DFT results

crystal; symmetry; system; method; remark; result
wurtzite gallium monophosphide; P6₃mc; (11-20) plane strained biaxially by -1.5%; DFT (r2SCAN); -; "E_strain 5.842 meV atom⁻¹; mean in-plane stress σ_∥ (positive = tensile) -3.052 GPa"
copper nickel hydride (CuNiH₃); Pm-3m; -; DFT (PBEsol); -; calculated band gap 0.00 eV
niobium arsenide (Nb₃As); Pm-3n; -; DFT (r2SCAN); without LO-TO splitting; highest optical phonon frequency at Γ 265 cm^-1
Te₄As₃PI₄; P3m1; +2.4% strain applied along the [1-100] axis; DFT-LDA; -; volume 29.6 Å3/atom
potassium thallium oxide (KTlO₂); P-3m1; -; DFT (PBEsol); -; "elastic stiffness constant C13 27.96 GPa; elastic stiffness constant C33 172.5 GPa; elastic stiffness constant C44 16.85 GPa; Poisson's ratio from the Hill-averaged bulk and shear moduli 0.330; longitudinal wave velocity of the polycrystalline aggregate 4.041 km s⁻¹; transverse sound velocity v_t of the polycrystalline aggregate 2.034 km s⁻¹"
yttrium gold oxide (YAuO₂); R-3m; -; DFT (PBEsol); -; "frequency of the lowest Γ-point optical mode (negative values denote imaginary frequencies) 95.07 cm^-1; mean high-frequency relative permittivity 5.738; orientationally averaged refractive index in the long-wavelength limit 2.395; birefringence Δn (n_e − n_o) -0.146"
CuGe2Te3; Imm2; -; DFT (PBEsol); -; bulk modulus B_0 42 GPa
LaZr₂Zn intermetallic; P4/mmm; -; DFT (r2SCAN); -; resistivity ρ at 300 K 50.4 uOhm cm
Ta₂Ti₃C₂N₃; P3m1; -; DFT (r2SCAN); -; volume 10.5 Å3/atom
Co3CuAl2; P4mm; -3% biaxial strain in the (001) plane; DFT-LDA; -; magnetic moment per atom 0.36 μB per atom
Ga2I3Br; C2; -; rVV10; -; heat of formation -0.81 eV per atom
Rh₃P₃I₅Cl; P31m; -; r2SCAN+rVV10; doubtful: the gap is so narrow that the bands may be crossed or inverted; calculated band gap 0.04 eV
ordered Cd₀.₆₂₅Hg₀.₃₇₅S; P3m1; (0001) plane strained biaxially by -2%; hybrid DFT (HSE06); -; "lattice constant a 4.095 Å; c-axis length 27.66 Å; density 5.872 g/cm³; average nearest-neighbor distance ⟨d_NN⟩ 2.535 Å; minimum first-shell coordination distance d_min of Cd 2.528 Å; longest Cd–neighbour distance in the first coordination sphere 2.544 Å"
ordered Ta₀.₅Nb₀.₅Mo₂; P-3m1; -; HISS; -; D(E) averaged from about 0.2 eV below to about 0.2 eV above E_F 0.436 states/eV per atom
dehydroxylated pyrophyllite (Al2Si4O11); P-1; -0.75% uniaxial strain along [010]; vdW-DF-C09; -; calculated minimum direct energy gap 4.429 eV
ordered Cd₀.₂₅Zn₀.₇₅S₀.₂₅Se₀.₇₅; Cm; -; DFT (PBEsol); -; electron effective mass m* 0.10 m0
ordered Ga₀.₅Al₀.₅N; P-4m2; (001) plane strained biaxially by +1.6%; DFT-LDA; -; "E_strain 4.169 meV atom⁻¹; mean in-plane stress σ_∥ (positive = tensile) 4.114 GPa"
InGa4P2As3; R3m; +1.2% biaxial strain in the (0001) plane; DFT (r2SCAN); -; "E_strain 3.356 meV atom⁻¹; mean in-plane stress σ_∥ (positive = tensile) 1.922 GPa"
tetragonal lanthanum orthovanadate; -; -; hybrid DFT (HSE06); -; calculated minimum direct energy gap 4.608 eV
ordered CaHf₀.₅Zr₁.₅Ir₂; C222; -; DFT (PBEsol); -; bulk modulus B_0 129 GPa
rutile iridium(IV) oxide; -; +2% strain applied along the [100] axis; DFT (r2SCAN); -; frequency of the lowest Γ-point optical mode (negative values denote imaginary frequencies) 181.5 cm^-1
B₂AsSb; P-4m2; shear strain of +4.5% between the [100] and [001] directions; DFT (PBEsol); -; "frequency of the lowest Γ-point optical mode (negative values denote imaginary frequencies) 152.0 cm^-1; orientation-averaged phonon thermal conductivity at room temperature 262.8 W/(m K); lattice thermal conductivity κ_⊥ (normal to c) at room temperature 298.3 W/(m K); c-axis lattice thermal conductivity at room temperature 191.8 W/(m K); mean phonon thermal conductivity κ_ph at room temperature, excluding phonon-isotope scattering 334.8 W/(m K)"
La₆Sc₂SO; Fm-3m; -; DFT (PBEsol); -; "transverse sound velocity v_t of the polycrystalline aggregate 2.230 km s⁻¹; Debye temperature from elastic wave velocities 241.0 K"
ordered Ag₂GeTe₀.₅S₂.₅; Cm; -; DFT (PBEsol); -; heat of formation -0.19 eV per atom
Ir₇Sn intermetallic; Fm-3m; -; DFT-LDA; -; D(E) averaged from about 0.2 eV below to about 0.2 eV above E_F 0.804 states/eV per atom
RbCdIrBr₄Cl₂; C2; -; DFT (r2SCAN); -; "frequency of the lowest Γ-point optical mode (negative values denote imaginary frequencies) 36.66 cm^-1; mean high-frequency relative permittivity 3.268; orientationally averaged refractive index in the long-wavelength limit 1.808"
AuIn intermetallic; P4/nmm; -; OFR2; -; D(E) averaged from about 0.4 eV below to about 0.4 eV above E_F 0.298 states/eV per atom
lithium tin phosphide (LiSnP); R-3m; in the unit cell of LiSnAs; hybrid DFT (HSE06); -; calculated band gap 0.20 eV
ZnSb2Se; R3m; -; PET-MAD-S 1.6+D3(BJ) (machine-learned potential); -; volume 28.3 Å3/atom
sodium scandium sulfide (NaScS₂); P-3m1; -; DFT-LDA; -; "elastic stiffness constant C33 115.9 GPa; elastic stiffness constant C44 30.37 GPa; Poisson's ratio from the Hill-averaged bulk and shear moduli 0.247; longitudinal wave velocity of the polycrystalline aggregate 6.301 km s⁻¹; transverse sound velocity v_t of the polycrystalline aggregate 3.651 km s⁻¹; Debye temperature from elastic wave velocities 450.9 K"
Pd3Cu2; R-3m; at 8 GPa; DFT (r2SCAN); -; frequency of the lowest Γ-point optical mode (negative values denote imaginary frequencies) 64.06 cm^-1
Cu₂ZnSiSSe₃; Cm; (001) plane strained biaxially by +0.8%; PET-OMat-S+D3(BJ) (machine-learned potential); -; "E_strain 0.706 meV atom⁻¹; mean in-plane stress σ_∥ (positive = tensile) 0.679 GPa"